DFT results

Compound & Symmetry & Method & Remark & E$_{form}$ [eV/atom] & experimental value \\
\hline
MnPdGe & P-62m & MACE-MPA-0 (machine-learned potential) & doubtful: it relaxed to a cell whose proportions differ from the given one's by over 8% & -0.31 & - \\
Ag$_3$Sb & Pm$\bar{3}$m & r2SCAN+rVV10 & doubtful: it includes the strain energy of another functional's geometry & 0.05 & Ag3Sb (phase not stated): formation enthalpy -23 kJ/mol (298 K) \\
Li$_2$AuAsS$_4$ & P$\bar{4}$2m & SevenNet-l3i5 (machine-learned potential) & - & -0.48 & - \\
AlGa$_5$N$_6$ & Cm & LDA & doubtful: it includes the strain energy of another functional's geometry & -0.87 & - \\
SnTi$_2$Ba$_3$O$_9$ & Cmmm & r²SCAN & - & -3.13 & - \\
Zr3TaC4 & Pm-3m & LDA & doubtful: it includes the strain energy of another functional's geometry & -0.89 & - \\
hexagonal Sb$_2$Ge$_2$Te$_5$ & P$\bar{3}$m1 & PET-OMat-S (machine-learned potential) & doubtful: it includes the strain energy of another functional's geometry & -0.11 & formation enthalpy -96.16 kJ/mol, or -0.1107 eV/atom (layered tetradymite-like, 298 K, silver-saturated, extrapolated from 455-505 K, EMF of galvanic cells) \\
B$_6$N$_5$As & P$\bar{6}$2m & PET-OMAD-S (machine-learned potential) & doubtful: it includes the strain energy of another functional's geometry & -0.72 & - \\
ordered Ta$_{0.5}$Nb$_{0.5}$N & Imm2 & MACE-MPA-0 (machine-learned potential) & - & -1.09 & - \\
Sn$_2$CuAu & Pmma & PBE & - & -0.09 & - \\
NbW$_2$Ge$_2$Si$_4$ & C2/m & r²SCAN & - & -0.22 & - \\
Zr$_{10}$AlSi$_6$Sn & P$\bar{3}$1m & PBEsol & - & -0.76 & - \\